DFT results

ωB97M-V//r2SCAN+rVV10 run on amorphous SiO2 film surface with an areal OH density of 4.1/nm², trimethylindium adsorbed on a full inhibitor layer of (dimethylamino)trimethylsilane (bound by SiMe3(NMe2) + H* → SiC3H9* + C2H7N; 2.8 per nm²), less one molecule per cell,, 1.45 nm² surface unit cell (remark: not checked against measurements; one patch of a glass that a learned potential made; the slab has a lower form) finished: E_ads of the molecule (negative = bound) = -0.74 eV